crystal	system	functional	remark	σ_surf along the 5.11 Å cell vector (tension-positive convention) [N/m]	surface stress perpendicular to the 5.11 Å cell edge (tensile positive) [N/m]	shear surface stress along the 5.11 Å cell edge (absolute value) [N/m]
freestanding Hf0.5Zr0.5O2 membrane with (001) faces and 6 cation layers, derived from the monoclinic P21/c polymorph	Hf and Zr in alternate planes, with 1 × (3 O replaced by 2 N) on each face per 27 Å² cell	r²SCAN+rVV10	not checked against measurements	-1.27	3.33	3.45